Computed values

InKS2 (#166) (temperature: 300) was studied in Boltzmann equation in r²SCAN, where its mean lattice thermal conductivity at 300 K by the Boltzmann equation in r2SCAN equals 2.75 W/(m K).

ZnK4O3 (#12) was studied in DFT-r2SCAN, where its formation energy equals -1.29 eV per atom.

Within a calculation of effective masses (r²SCAN on HSE06+D3's structure, without spin-orbit coupling), Zn3Se2Br2 (Pmc21) (remark: or more) is found to have a hole mass in the heaviest direction of 50 mₑ.

Within r²SCAN+rVV10, ordered Cd0.75Zn0.25Se (#215) is found to have a net magnetic moment of 0.00 μB per atom.

La6SnSb (Fm-3m) was studied in DFT-PBE, where its net magnetic moment equals 0.00 μB per atom.

When BeO (P63mc) is measured, the thermal conductivity is 2.5 W/(cm K) (approximate). Within Boltzmann equation in r²SCAN, zinc-blende beryllia (temperature: 300) is found to have a mean lattice thermal conductivity in r2SCAN at 300 K of 458 W/(m K), a lattice thermal conductivity in its worst direction at 300 K by the Boltzmann equation in r2SCAN of 458.44 W/(m K), a ratio of the best direction's lattice thermal conductivity to the worst's at 300 K by the Boltzmann equation in r2SCAN of 1.00, a mean width of the phonons, as a share of their frequency, at 300 K by the Boltzmann equation in r2SCAN of 0.2 % and a share of the lattice thermal conductivity that is tunnelling between modes at 300 K by the Boltzmann equation in r2SCAN of 0.0 %.

Ba2InO3F (P4/nmm) was studied in r²SCAN+rVV10, where its formation energy equals -2.88 eV per atom.

Within DFT-r2SCAN, Cu2ZrSi2 (#139) is found to have a lowest plasma frequency of any direction of 2.73 eV, a highest plasma frequency of any direction of 3.07 eV, a root-mean-square Fermi velocity of 4.70 10⁵ m/s, a resistivity times mean free path of 29.8 10⁻¹⁶ Ω m², a resistivity times mean free path, along the best axis of 28.6 10⁻¹⁶ Ω m² and a resistivity times mean free path, along the worst axis of 32.5 10⁻¹⁶ Ω m².